Simulation summary

Task: estimate the r2SCAN+rVV10 result for La4GeTe3 in Cmmm.
Answer: width of the transparency window above the lowest plasmon 0.00 eV, energy width of the hyperbolic regime 0.00 eV, chroma 1, L* 59.1, CIELAB a* -1 and CIELAB b* 1

Task: estimate the r2SCAN meta-GGA result for the (100) surface of LiB6 in Pm-3m.
Answer: work function Φ 3.86 eV

Task: estimate the anisotropic Eliashberg theory in r2SCAN result for Hf3CSb in Cmcm.
Answer: superconducting transition temperature from anisotropic Eliashberg theory with the r2SCAN functional 0.2 K

Q: What does r2SCAN meta-GGA give for Tl5Pb4 in I4/mmm?
A: The mass density is 11.11 g/cc, the energy relative to competing phases is 3 meV per atom, the E_coh per atom is 2.43 eV atom⁻¹ and the density of states at the Fermi level is 0.44 per eV per atom.

Task: estimate the r2SCAN+rVV10 result for the (231) surface of Sn4S5 in I4/m.
Answer: surface energy 0.27 J/m^2

Task: estimate the r2SCAN meta-GGA result for TaAl5 in P4/nmm.
Answer: energy width of the hyperbolic regime 0.00 eV, chroma 1, L* 83, CIELAB a* 1, CIELAB b* -1 and plasma energy (minimum over polarisation directions) 2.70 eV

Q: What does r2SCAN+U, by a search for non-collinear orders give for Ba3MnSb2O9 in C2/c?
A: The net magnetic moment (non-collinear calculation) is 0.00 μB per formula unit.

Task: estimate the r2SCAN meta-GGA result for Ba4Hf3O10 in I4/mmm.
Answer: electronic contribution to the dielectric constant 4.21, lowest optical phonon frequency at Γ 52 cm⁻¹ and maximum phonon frequency ω_max at Γ (with NAC) 710 cm⁻¹

Q: What does the Bethe-Salpeter equation (on r2SCAN's bands) give for Hf2TiO6 in Pbcn (gap: G0W0)?
A: The lowest singlet exciton binding energy from the Bethe–Salpeter equation is 1.009 eV, the splitting between the lowest singlet and the lowest bright exciton is 207 meV, the splitting between the lowest singlet and the first non-dark singlet is 97 meV, the first bright exciton's total oscillator strength is 0.64 per nm³, the oscillator strength f of the lowest-energy bright exciton, maximized over light polarization is 1.9 per nm³ and the ΔEST is 67.8 meV.

Task: estimate the r2SCAN meta-GGA result for TlV3O9(1 0 0) surface in C2/c.
Answer: valence band maximum below the vacuum level 7.51 eV

Q: What does r2SCAN+rVV10 give for CdSbS2Cl in Pnma?
A: The mass density is 4.76 g/cc, the energy relative to competing phases is -22 meV per atom and the E_coh per atom is 3.09 eV atom⁻¹.

Q: What does r2SCAN meta-GGA give for S4N4 in I-42m?
A: The net magnetization is 0.00 Bohr magnetons per atom.

Task: estimate the r2SCAN+rVV10 result for Sc2SiTe4(1 0 0) surface in C2/m.
Answer: surface energy 0.22 J/m^2

Q: What does an optimally tuned hybrid with spin-orbit coupling give for hexagonal YGaO3 in P63cm?
A: The calculated band-gap energy is 5.47 eV.

Task: estimate the r2SCAN meta-GGA result for GdHfB4(10-12) surface in P6/mmm.
Answer: surface energy 2.37 J/m^2

Q: What does r2SCAN meta-GGA give for ZnAlAsSe in R3m?
A: The κL along c at 300 K (r2SCAN-BTE) is 16.26 W/m·K.

Task: estimate the phonons at Γ and the response to a field (r2SCAN+U) result for Cu2Cd3(AsO4)4 in P1.
Answer: static relative permittivity supplied to AMSET 8.6 and effective polar-optical-phonon (POP) energy 35 meV

Q: What does r2SCAN meta-GGA give for Sc2HgN in P63/mmc?
A: The shear modulus is 60 GPa and the Young's modulus E is 154 GPa.

Task: estimate the r2SCAN meta-GGA result for PrSbTe in P4/nmm.
Answer: formation energy from the elements -1.39 eV atom⁻¹

Task: estimate the r2SCAN+DMFT at 600 K with no U on the anions result for SrNbO3 in Pnma (double counting: following, kelvin: 600, wavelength: 633).
Answer: PM-phase bandgap Eg in the DMFT calculation of optical spectra 0.0 eV and optical absorption coefficient α at λ = 633 nm (DMFT) 19.5 per μm

Task: estimate the r2SCAN, with independent particles result for CaPtSn in Pnma.
Answer: imaginary part of the film's refractive index at 193 nm 1.78, film refractive index at 193 nm 1.48 and thickness needed to block 193 nm light to OD 3 61 nm

Q: What does r2SCAN, for the best-conducting or the mean polarisation give for Sc2Hf3Ge4 in P21/c (remark: above a zero of ε1 at 0.96 eV that is too damped to count)?
A: The energy of the lowest-lying plasmon mode for the most conducting or the mean polarization is 17.31 eV.

Q: What does r2SCAN meta-GGA give for AlCrO3 in R-3?
A: The V/N is 9.1 A^3/atom.

Q: What does r2SCAN meta-GGA give for magnesium chromite in Fd-3m (remark: without scattering by spins)?
A: The r2SCAN phonon thermal conductivity in the a direction at 300 K from Boltzmann transport theory is 55.05 W/m·K, the lattice contribution to the thermal conductivity along b at 300 K (Boltzmann transport, r2SCAN meta-GGA) is 55.05 W/m·K, the κL along c at 300 K (r2SCAN-BTE) is 55.05 W/m·K, the mean κ_lat at 300 K with no phonon–isotope scattering (r2SCAN phonon BTE) is 56.04 W/m·K and the κL along the highest-κ direction at 300 K (r2SCAN, BTE) is 55.05 W/m·K.

Q: What does r2SCANh give for MnIn2F6 in Imma?
A: The formation energy from the elements is -2.65 eV atom⁻¹.

Q: What does r2SCAN meta-GGA give for Hf3Ag4 in I4/mmm (remark: the magnetic order is undecided)?
A: The net magnetization is 0.00 Bohr magnetons per atom.

Task: estimate the r2SCAN+rVV10 result for CaIn2Sb2 in P63/mmc (remark: only rough, in a semimetal).
Answer: median-to-maximum ratio of the plasma frequencies along the three principal axes 0.64

Task: estimate the r2SCAN+rVV10, from the Fermi surface result for Sn4SbTe7 in P-3m1.
Answer: direction-averaged plasma frequency 2.53 eV

Task: estimate the r2SCAN+rVV10, harmonic result for germanium monosulfide in Cmcm.
Answer: lowest Γ-point optical phonon frequency (r2SCAN, negative if imaginary) 26 cm⁻¹, frequency of the top phonon branch at Γ at the r2SCAN level, ignoring LO-TO splitting 426 cm⁻¹, lowest r2SCAN phonon frequency at zone-boundary points q = G/2 (negative if imaginary) 19 cm⁻¹, frequency of the leading phonon instability in r²SCAN (negative, 0 if no mode is unstable) 0 cm⁻¹, highest lattice vibrational frequency from the r2SCAN meta-GGA 426 cm⁻¹ and average phonon frequency (r2SCAN) 216 cm⁻¹

Q: What does HSE06 hybrid DFT give for Al2BiSb in P-4m2?
A: The calculated direct gap Eg^dir is 1.24 eV and the calculated band-gap energy (incl. SOC) is 0.78 eV.

Task: estimate the HSE06 hybrid DFT result for rubidium pentafluoroantimonate in Cmcm.
Answer: calculated direct gap Eg^dir 6.07 eV, calculated band-gap energy (incl. SOC) 6.02 eV, mass density 4.00 g/cc and energy relative to competing phases -47 meV per atom

Task: estimate the HSE06 hybrid DFT result for NaGd4S5 in R-3m.
Answer: calculated band-gap energy 0.00 eV